crystal; symmetry; case; theory; remark; result
amorphous phase of In-Ga-Zn-O with 3:2:1 cation stoichiometry; -; O atom (bonded to 3 In at 2.07 to 2.12 Å), pristine, quenched model 3; LAK on r2SCAN geometries; "such values missed their lab check; a learned potential made the glass"; quadrupole coupling C_Q of ¹⁷O 5.38 MHz
non-crystalline Ga-Zn oxide of metal composition Ga:Zn = 1:1; -; "O atom (bonded to 2 Ga and 1 Zn; 2.16 Å from the defect) at interstitial H (charge +1; as a hydroxyl; nearest metals Ga at 2.4 Å, Zn at 2.6 Å, Ga at 2.7 Å, Zn at 2.9 Å and Ga at 3.1 Å)"; LAK on r2SCAN geometries; "such values missed their lab check; a learned potential made the glass; the sign means little, as η is near 1"; quadrupole coupling C_Q of ¹⁷O 2.71 MHz
cubic diamond (C); -; In_{C} defect, charge +1, spin 1, about C3v symmetry, nucleus: C with 4 C at 1.50 to 1.57 Å, 1.5 Å from the atom with the most spin, mean of 6 alike; HSE06 hybrid DFT; -; "principal ¹³C hyperfine value (smallest in size) -3.19 MHz; principal ¹³C hyperfine value (middle in size) -7.18 MHz; principal ¹³C hyperfine value (largest in size) -8.46 MHz; core-polarization part of the isotropic ¹³C hyperfine coupling -0.97 MHz"
HfO2; #29; nearest-neighbor Ti_{Hf}–H_{i} pair, charge 0, spin 1/2, about C1 symmetry, nucleus: Ti with 7 O at 2.08 to 2.34 Å and 1 H at 2.30 Å, part of the defect and with the most spin; PBEsol on HSE06 geometries; "transition-metal guests' couplings missed their lab check; the electron may be partly the host's own; the orbital term is left out, and may be large"; axial ⁴⁷Ti hyperfine coupling b (A∥ = a + 2b) 15.6 MHz
Ta; #229; Ge_Ta at the 71° mixed 1/2⟨111⟩ dislocation, b = 1/2⟨111⟩, line direction ⟨111⟩, slip plane (110), defect spacing of 8.5 Å along the line; RPBE on PBEsol geometries; the same calculation in r2SCAN missed its lab check; binding energy to the dislocation (positive if they attract) 0.91 eV
grain-boundary diffusion of Co along the (10-12)[1-210] symmetric tilt boundary of hcp Ru; -; -; RPBE; the same calculation in r2SCAN missed its lab check; segregation energy from its most stable site in bulk Ru (negative if bound) -0.46 eV
amorphous phase of In-Ga-Zn-O with 2:1:3 cation stoichiometry; -; "O atom (bonded to 2 In and 2 Zn; 3.30 Å from the defect) at interstitial H (charge +1; as a hydroxyl; nearest metals Ga at 2.5 Å, In at 2.5 Å, Ga at 2.8 Å, Zn at 2.9 Å and In at 2.9 Å)"; HSE06 on r2SCAN geometries; "such values missed their lab check; a learned potential made the glass"; quadrupole coupling C_Q of ¹⁷O -2.87 MHz
pristine (0001) facet of α-phase Al2O3; -; F atom (bonded to Si, and to Al of the surface) of intact adsorbed SiF2, at a coverage of 0.73/nm²; r2SCAN+rVV10; "partly dissociated, with a bond stretched by over 18%; at best metastable, as a reacted form is lower"; "bond length F-Si 1.89 Å; bond length F-Al (to the surface) 1.81 Å; height above the adsorbate-free surface's top heavy atom 2.1 Å"